Computed values

Hg2MgTe3 (space group I4/mmm, No. 139)
functional: r2SCAN+D3(BJ)
formation energy: -0.4 eV/atom

Co3Ag4Cu (space group P2/m, No. 10)
functional: rSCAN
remark: doubtful: it includes the strain energy of another functional's geometry
formation energy: 0.4 eV/atom

ScCu5Au4 (space group C2/m, No. 12)
functional: DFT (PBEsol)
formation energy: -0.2 eV/atom

C6H6IP (space group P2_1/m, No. 11)
functional: rVV10
formation energy: 0.0 eV/atom

Cu3VO4 (space group I-42m)
functional: DFT (PBEsol)
formation energy: -1.2 eV/atom

Na2BiSbO4 (space group C2)
functional: r2SCAN meta-GGA
formation energy: -1.5 eV/atom

SrIn (space group P63/mmc)
functional: DFT (PBEsol)
formation energy: -0.3 eV/atom

NbPt (space group Pnma, No. 62)
functional: HSE06 hybrid DFT
formation energy: -0.7 eV/atom

Mg2Zn5O7 (space group Imm2, No. 44)
functional: SOGGA
remark: doubtful: it includes the strain energy of another functional's geometry
formation energy: -1.8 eV/atom

In2AlP2As (space group Cm, No. 8)
functional: MACE-MPA-0 (machine-learned potential)
formation energy: -0.3 eV/atom

Sn6N6TeS2 (space group P-31m)
functional: mBEEF
formation energy: 0.3 eV/atom

LaIrSi2 (space group Cmcm, No. 63)
functional: optB86b-vdW
remark: doubtful: it includes the strain energy of another functional's geometry
formation energy: -0.9 eV/atom

Ge3Sn2SeTe4 (space group Imm2)
functional: PET-MAD-S 1.6 (machine-learned potential)
formation energy: -0.1 eV/atom

Ga3In2 (space group R-3m)
functional: HSE06 hybrid DFT
formation energy: 0.1 eV/atom

Ti6RuGa2 (space group P-62m, No. 189)
functional: MACE-MPA-0 (machine-learned potential)
formation energy: -0.4 eV/atom

Na2MnS2 (space group Ibam, No. 72)
functional: HSE06 hybrid DFT
remark: not the ground state
formation energy: -1.2 eV/atom